Calculated properties

- polar orthorhombic (Pca21) Hf0.25Zr0.75O2 with Mg on 3.12% of the cation sites and compensating vacancies on 1.56% of the O sites, stress-free, one quasi-random Zr24Hf7MgO63 cell, uniform polarization reversal with the polar and spacer layers swapping roles: r2SCAN+rVV10 volume per cation site (at the transition state) 33.78 Å³, theoretical band gap (at the transition state) 4.3 eV
- tetragonal Hf0.5Zr0.5O2:Y,P (P42/nmc, 6.25% Y and 6.25% P relative to all cations), cell and ions relaxed to zero stress, single Hf14Zr14Y2P2O64 SQS cell: r2SCAN+rVV10 (remark: the tetragonal cell is distorted, and is tetragonal only on average) volume per cation site 33.63 Å³
- polar orthorhombic (Pca21) ZrO2 with Ga on 6.25% of the cation sites and compensating vacancies on 1.56% of the O sites, (001) film at -2% biaxial strain, one quasi-random Zr30Ga2O63 cell, uniform polarization reversal with oxygen crossing the cation planes, through Pbcm: r2SCAN+rVV10 volume per cation site (at the transition state) 32.46 Å³, theoretical band gap (at the transition state) 3.8 eV
- zinc and titanium co-doped AlN, hexagonal BN-like polymorph with planarity enforced, 16.7% and 16.7% of cation sites respectively, Al32Zn8Ti8N48 SQS supercell, one configuration, coherent with wurtzite (0001) at +1% biaxial strain: r2SCAN+rVV10 volume per cation site 19.70 Å³, c/a ratio 1.394, mean in-plane stress (positive if tensile) -22.3 GPa
- HfO2 in the antipolar Pbca structure, dual-substituted on the cation sublattice with 6.25% Y and 6.25% Nb, lattice-matched to the polar phase's (001) plane under -2% biaxial strain, own minimum-energy orientation, cation disorder from a single Hf28Y2Nb2O64 SQS: r2SCAN+rVV10 volume per cation site 33.11 Å³, mean in-plane stress (positive if tensile) 0.4 GPa
- wurtzite GaN doped with 8.33% In on the cation sites, (0001) film, equibiaxial strain +1%, one SQS realization (Ga44In4N48), lowest unconstrained path found for polarization switching in 48 f.u.: r2SCAN+rVV10 volume per cation site (at the transition state) 24.00 Å³, c/a ratio (at the transition state) 1.632, theoretical band gap (at the transition state) 1.9 eV
- wurtzite AlN alloyed with Ca and Sn at 16.7% and 16.7% of the cation sites, respectively, zero stress, single Al32Ca8Sn8N48 SQS, lowest-energy unconstrained switching path found, 48 f.u. reversed: r2SCAN+rVV10 volume per cation site (at the transition state) 24.46 Å³, c/a ratio (at the transition state) 1.596, theoretical band gap (at the transition state) 1.4 eV
- Zn0.67Mg0.33O (wurtzite), In content 4.17% of cation sites, compensating cation vacancies 2.08% of cation sites, zero stress, single Zn29Mg16In2O48 SQS, lowest-energy unconstrained switching path found, 48 f.u. reversed: r2SCAN+rVV10 volume per cation site (at the transition state) 22.90 Å³, c/a ratio (at the transition state) 1.355, theoretical band gap (at the transition state) 1.9 eV